DFT results

Q: What does r²SCAN+rVV10 give for the In2 S3 Sn2 (1 1 0) surface in #15 (terminated by In over S)?
A: The specific surface energy is 0.32 J m⁻².

Q: What does DFT (r2SCAN) give for the spinel MnSc2Se4 (1 1 1) surface (terminated by half a layer of Sc over Mn)?
A: The specific surface energy is 0.71 J m⁻².